Simulation summary

Formula	Space group	Case	Method	Remark	Substitution energy [eV]
ZrNi2Al5	I4/mmm	W-on-Zr substitution, substituted fraction x = 1/5	optB86b-vdW	doubtful: it includes the strain energy of another functional's geometry	2.13